{"compound": "c-In2O3", "system": "La(In) center, C2-symmetric In site, neutral, 1e20 defects/cm³", "method": "PBEsol (partly with r2SCAN force constants) + T-matrix and Boltzmann transport", "remark": "the same calculation in r2SCAN missed its lab check", "LTC at 300 K with a 20 nm boundary MFP [W m-1 K-1]": 3.36, "LTC at 300 K with a 100 nm boundary MFP [W m-1 K-1]": 5.41, "LTC at 300 K with a 1000 nm boundary MFP [W m-1 K-1]": 9.00}
{"compound": "wurtzite AlN containing 33.3 at.% lutetium relative to total cations", "system": "(0001) film at +1% biaxial strain, one quasi-random Al32Lu16N48 cell", "method": "DFT-LDA", "remark": "not checked against measurements", "longitudinal sound velocity v33^D [km s⁻¹]": 6.42}
{"compound": "a-Si3N4 slab terminated by NH2 (4.3 nm⁻²) and NH (4.3 nm⁻²)", "system": "reaction [C5H9O2]* + HfCl4 → Cl* + [C5H9O2]HfCl3 at a full inhibitor layer of pivalic acid (bound by tBuCOOH + NH2* → C5H9O2* + NH3; 3.4 per nm²), less one molecule per cell,, 1.16 nm² cell, gas at 10 Pa", "method": "transition-state theory on rev-vdW-DF2//r2SCAN+rVV10", "remark": "not checked against measurements; an unconfirmed saddle; its edge-sharing tetrahedra may be unusually reactive; one patch of a glass that a learned potential made; the slab has a lower form; with estimated vibrations", "base-10 logarithm of the per-site net rate in s⁻¹ at 150 °C, assuming no competing reactions": -10.8, "base-10 logarithm of the per-site net rate in s⁻¹ at 250 °C, assuming no competing reactions": -9.1, "base-10 logarithm of the per-site net rate in s⁻¹ at 350 °C, assuming no competing reactions": -7.9}
{"compound": "non-crystalline InGaZnO4", "system": "O atom (bonded to 2 In, 1 Ga and 1 Zn; 3.32 Å from the defect) at an O vacancy (charge 0; the missing O was bonded to 2 Ga and 1 Zn; nearest metals Ga at 1.3 Å, Zn at 1.9 Å, Ga at 2.5 Å, Ga at 3.1 Å and Zn at 3.4 Å)", "method": "r2SCAN meta-GGA", "remark": "not checked against measurements; a learned potential made the glass; with the core hole its sign may differ", "initial-state ΔBE(O 1s) vs. the O mean in the defect-free film [eV]": -0.15, "O 1s binding energy shift in the initial-state approximation, relative to the same atom without the defect [eV]": -0.17}
{"compound": "additional N atom in a-Ta4N5", "system": "mean over cells, without zero-point energy", "method": "RPBE on rescaled r2SCAN geometries", "remark": "not checked against measurements; the glass itself settled at a site, which makes this unsure; a most stable site has a host atom moved to another place, and a lower one may have been missed; an unconverged hop may be higher; exchange with the host's own atoms wasn't searched, and may be easier; for H in metallic glasses such barriers are mostly above the measured ones; a learned potential made the glass", "activation energy for diffusion Qd [eV]": 3.45}
{"compound": "clean NiSi(010) (Pnma setting, b the shortest axis)", "system": "surface Ni atom (bonded to 5 Si, and to Cl of the adsorbate; level with the adsorbate-free surface's top heavy atom) beside intact adsorbed MoCl5, coverage 0.89 per nm²", "method": "r2SCAN+rVV10", "remark": "the thin slab distorts; the surface is metastable, as it has a lower form; partly dissociated, with a bond stretched by over 18%; at best metastable, as a reacted form is lower", "distance from Ni to its nearest bonded Si neighbour [Å]": 2.28, "max. Ni-Si bond distance [Å]": 2.54, "distance from surface Ni to the bonded Cl atom of the adsorbate [Å]": 2.61}
{"compound": "Rh", "space_group": "No. 225", "system": "Co(Rh) center", "method": "optB86b-vdW on r2SCAN geometries", "remark": "not checked against measurements", "heat of solution of Co from bulk cobalt [eV]": 0.31}
{"compound": "reaction of OH⁻ with Si(OSiH3)3-GeH3 in water, breaking the Si–Ge bond (cluster model of native-oxide-covered SiGe)", "system": "3 further explicit waters, etchant at 1 mol/L, associative path", "method": "ωB97M-V/SMD//B3LYP-D4", "remark": "this method missed its lab check; the change with temperature is unreliable; ωB97M-V's barriers for Ge and SiGe are far above those from measured etch rates", "free energy of activation ΔG_act (80 °C, max. rise from reactants or any prior minimum) [kJ/mol]": 56.0, "log10 k (Eyring, per bond, k in s⁻¹, 80 °C, 1 M etchant)": 4.6}
{"compound": "the reaction 13/4 [AlCl3]2(g) + TiI4(g) + 13/2 H2(g) → Al3Ti(s) + 13/4 AlCl2I(g) + 1/4 AlI3(g) + 13 HCl(g)", "method": "optB88-vdW//rev-vdW-DF2", "remark": "this method missed its lab check, putting depositions too far uphill", "reaction energy (electronic) [eV]": 17.67, "ΔG_rxn (200 °C, each gas at 1 bar) [eV]": 13.23, "ΔG_rxn (300 °C, each gas at 1 bar) [eV]": 12.34, "ΔG_rxn (400 °C, each gas at 1 bar) [eV]": 11.46}
{"compound": "gas-phase dissociative electron attachment e⁻ + SiI(NMe2)2 → SiI(NMe2)⁻ + NMe2", "method": "PBE0-D3(BJ)//ωB97X-D3(BJ)", "remark": "not checked against measurements", "reaction threshold energy from thermochemistry at 0 K [eV]": 1.29}
{"compound": "t-Hf0.5Zr0.5O2 (space group P42/nmc) co-doped with 12.5% Al and 6.25% Si on cation sites plus 3.12% compensating V_O per O site", "system": "stress-free, one quasi-random Hf13Zr13Al4Si2O62 cell", "method": "r2SCAN+rVV10", "remark": "this method missed its lab check; the tetragonal cell is distorted, and is tetragonal only on average; linear only in small fields", "mean static relative permittivity at constant strain": 26.5, "smallest eigenvalue of the static εr tensor at zero strain change": 21.1, "intermediate principal static dielectric constant at constant strain": 25.6, "largest principal static relative permittivity ε^S": 32.7}
{"compound": "O vacancy near the interface of monoclinic HfO2 with its (001) face on amorphous SiO2", "system": "3.5 Å into the amorphous SiO2 from interface 2, at a site bonded to 2 Si", "method": "HISS", "remark": "one site in one model; shallow levels aren't counted; includes a wider rearrangement of the stack", "lowest-energy charge state with the Fermi level at the valence-band maximum of monoclinic HfO2 [e]": 2, "lowest-energy charge state with EF at the CBM of monoclinic HfO2 [e]": 0.00}
{"compound": "Co(0001) with 4.8 Br per nm² on its terrace", "system": "etch step *CoBr + *Br → CoBr2(g) (the Co is an adatom, and takes Br from the terrace), 0.84 nm² cell", "method": "r2SCAN+rVV10", "Co-Br separation at the saddle point (bond formed in the reaction) [Å]": 2.94, "Co-Br distance at the transition state, a bond that the reaction breaks, shorter of two [Å]": 2.50, "Co–Br distance at the saddle point, longer of two bonds broken by the reaction [Å]": 2.52, "lower bound on the imaginary frequency of the transition state [cm⁻¹]": 34}
{"compound": "free pair of neutral titanium and strontium atoms", "system": "lowest electronic state found, spin-unrestricted", "method": "scalar-relativistic Hartree-Fock", "remark": "unlike r2SCAN's", "net number of unpaired electrons at 0.25 Å": 2, "net number of unpaired electrons at 0.7 Å": 2, "net number of unpaired electrons at 0.8 Å": 2, "net number of unpaired electrons at 2.6 Å": 2}
{"compound": "the reaction SiFI2* → SiFI* + I* on Si/Ti-terminated C54-TiSi2(131) (axes a < b < c)", "method": "harmonic transition-state theory on r2SCAN+rVV10//rev-vdW-DF2", "remark": "the same calculation in rev-vdW-DF2 missed its lab check on barriers; the barrier may be far too high, as the path may not begin at the reactant's lowest pose", "log10 k_fwd (s⁻¹) at 200 °C": 9.0, "log10 k_fwd (s⁻¹) at 300 °C": 9.5, "log10 k_fwd (s⁻¹) at 400 °C": 9.9, "log10 of the backward rate constant in site⁻¹ s⁻¹ at 300 °C and unit coverages": 1.8}
{"compound": "adsorbed layer of NH2 on Si-terminated MnP-type RhSi(011), indexed with b < a < c", "system": "1.58 nm² cell", "method": "rev-vdW-DF2", "remark": "not checked against measurements; lies above a mixture of thinner and denser layers in rev-vdW-DF2", "integral formation energy per adsorbate at 6.3 nm⁻², NH3(g)/H2(g) references [eV]": -0.63}
{"compound": "elementary step Al(CH2CHCH2)I* → Al(CH2CHCH2)* + I* at the Al/Ir-terminated (110) surface of IrAl", "method": "RPBE//rev-vdW-DF2", "remark": "this method puts whole depositions too far uphill", "ΔEr (each adsorbed species calculated separately) [eV]": 0.19}
{"compound": "free pair of neutral rubidium and niobium atoms", "system": "lowest electronic state found", "method": "scalar-relativistic r2SCAN", "energy gap between the two lowest electronic configurations found at 1 Å [eV]": 0.61, "energy gap between the two lowest electronic configurations found at 1.1 Å [eV]": 0.02, "energy gap between the two lowest electronic configurations found at 1.2 Å [eV]": 0.01, "energy gap between the two lowest electronic configurations found at 1.3 Å [eV]": 0.39, "energy gap between the two lowest electronic configurations found at 1.4 Å [eV]": 0.93, "energy gap between the two lowest electronic configurations found at 1.8 Å [eV]": 0.76}
{"compound": "Si (Fd-3m) with Al on 0.781% of the Si sites (3.9×10²⁰ cm⁻³)", "system": "periodic array of neutral dopants, at the undoped r2SCAN lattice, no spin-orbit coupling", "method": "r2SCAN meta-GGA", "remark": "not checked against measurements", "calculated energy gap of the pure host crystal [eV]": 0.779}
{"compound": "reactant-side complex (gas-phase insertion, AlH(CH3)2 + SiF2 → AlH(SiF2CH3)(CH3))", "system": "singlet", "method": "ωB97M-V//ωB97X-D3(BJ)", "remark": "not checked against measurements", "enthalpy change from the free reactants at 298 K [kJ/mol]": -92.4}
{"compound": "Al1 Cu3", "space_group": "No. 59", "system": "(100) top surface, current along [001], single crystal with fully diffuse surfaces, with the a axis shorter than b", "method": "r2SCAN + a Boltzmann size-effect model", "remark": "not checked against measurements; its bulk resistivity comes from a calculation that missed its lab check", "ρ(295 K) of a square wire, w = h = 5 nm [μΩ-cm]": 21.5, "ρ(295 K) of a square wire, w = h = 10 nm [μΩ-cm]": 13.7, "ρ(295 K) of a square wire, w = h = 20 nm [μΩ-cm]": 9.46}
{"compound": "layered hexagonal AlN doped with 16.7 cat% Gd, held flat", "system": "clamped to the wurtzite phase's (0001) plane at -3% biaxial strain, one quasi-random Al40Gd8N48 cell", "method": "DFT (PBEsol)", "remark": "not checked against measurements", "cell length a [Å]": 3.137, "lattice parameter c [Å]": 5.723}
{"compound": "bare Cu(111) surface", "system": "surface Cu atom (bonded to 9 Cu, and to Si and I of the adsorbate; level with the adsorbate-free surface's top heavy atom) beside reacted SiH2I2 (split into H2ISi (on Cu) and I (on Cu)), coverage 1.14 per nm²", "method": "PBEsol ΔSCF on r2SCAN+rVV10 geometries", "remark": "its lab check passed, but had no case like this; other products may be lower", "Cu 2p3/2 core-level binding energy relative to EF (calibrated against one experimental peak) [eV]": 933.16, "Cu 2p3/2 core-level shift with respect to the substrate line [eV]": 0.35}
{"compound": "ZrO2 in the polar orthorhombic Pca2_1 structure with Ta replacing 12.5% of the cations and 3.12% of the cation sites left empty for charge compensation", "system": "stress-free, one quasi-random Zr27Ta4O64 cell, uniform polarization reversal with oxygen crossing the cation planes, through Pbcm", "method": "DFT (PBEsol)", "remark": "not checked against measurements", "polarization switching barrier [meV per formula unit]": 128.1, "ΔE between final and initial polarization states, E_final − E_initial, with dopants kept on their original sites [meV per formula unit]": 2.7, "half of the polarisation reversal 2P_s along the c-axis [μC cm⁻²]": 66.2}
{"compound": "Al1 Rh1", "space_group": "No. 221", "system": "chlorine trapped by the rhodium vacancy, Cl next to 8 Al and 5 Rh, including the vacancy's formation, Cl taken from HCl with release of H2, removed Rh referred to the pure element", "method": "PBEsol on rescaled r2SCAN geometries", "remark": "not checked against measurements", "heat of solution without zero-point correction [eV]": 5.15, "heat of solution with the ZPE correction calculated in r2SCAN [eV]": 5.13}
{"compound": "free pair of neutral aluminum and germanium atoms", "system": "lowest electronic state found, spin-unrestricted", "method": "scalar-relativistic r2SCAN", "⟨S²⟩ at 1.1 Å": 0.76, "⟨S²⟩ at 1.2 Å": 0.76, "⟨S²⟩ at 1.3 Å": 0.77, "⟨S²⟩ at 1.4 Å": 0.77, "⟨S²⟩ at 1.5 Å": 0.77, "⟨S²⟩ at 1.6 Å": 0.78}
{"compound": "Ru(0001), with a quarter layer of O in hcp hollows (2×2)", "system": "surface Ru atom (bonded to O and 9 Ru, and to Mo of the adsorbate; 1.2 Å below the adsorbate-free surface's top heavy atom; one of 2 alike) beside reacted Mo(C6H6)2 (split into C6H6Mo (on O and Ru) and C6H6 (with no bond to the surface)), coverage 0.99 per nm²", "method": "r2SCAN ΔSCF on r2SCAN+rVV10 geometries", "remark": "its lab check passed, but had no case like this; other products may be lower", "Ru 3d5/2 core-level binding energy relative to EF (calibrated against one experimental peak) [eV]": 280.08, "Ru 3d5/2 core-level shift with respect to the substrate line [eV]": 0.09, "initial-state component of the Ru 3d5/2 binding energy shift with respect to the substrate line [eV]": 0.07, "final-state (screening) contribution to the Ru 3d5/2 binding energy shift from the substrate line [eV]": 0.02}
{"compound": "bromellite (BeO)", "system": "Na(i) center, with the pure elements as reservoirs", "method": "HSE06 hybrid DFT", "remark": "a lower state may be missing; not checked against measurements", "formation energy for EF in the middle of the band gap [eV]": 6.23, "favoured charge state with the Fermi energy at the middle of the band gap [e]": 1, "formation energy at the VBM for charge state +1 [eV]": 1.45}
{"compound": "wurtzite Al0.75Sc0.25N with In on 12.5% of the cation sites", "system": "stress-free, one quasi-random Al30Sc12In6N48 cell", "method": "r2SCAN meta-GGA", "remark": "not checked against measurements", "cell length a [Å]": 3.271, "lattice parameter c [Å]": 5.124}
{"compound": "W", "space_group": "Im-3m", "system": "in shear on (001) along [100], other stresses relaxed", "method": "r2SCAN meta-GGA", "τ_true at shear strain γ = 1.4% [GPa]": 2.20, "τ_true at shear strain γ = 3.5% [GPa]": 5.36, "τ_true at shear strain γ = 7% [GPa]": 10.9, "τ_true at shear strain γ = 10.5% [GPa]": 16.1, "τ_true at shear strain γ = 14% [GPa]": 21.1, "τ_true at shear strain γ = 17.5% [GPa]": 25.2}
{"compound": "glassy Ta2O5", "system": "reaction Ta-O + HF → Ta-F + H-O of one molecule with one Ta-O bond, at one 1.84 Å bond picked as typical, with the attacked Ta bonded to 6 O, and the leaving O to 2 Ta at an angle of 145° to the bond", "method": "r2SCAN+rVV10", "remark": "a learned potential made the glass", "ZPE correction to the energy of the reactant complex (relative to the isolated molecule and pristine glass) [eV]": 0.08}
{"compound": "La on Hf's site in a stack of amorphous HfO2 between Ru(0001) electrodes", "system": "2.6 Å from the electrode's outer plane at interface 1, at a site bonded to 5 O + 3 Ru, 10.5×10¹³ per cm²", "method": "HSE06 hybrid DFT", "remark": "one site in one model; includes a wider rearrangement of the stack; run without spin; a hybrid's energy for a metal is a doubtful reference; not checked against measurements", "energy of formation with respect to double hexagonal close-packed lanthanum and hexagonal close-packed hafnium, with the Fermi level set by the electrode [eV]": -0.40}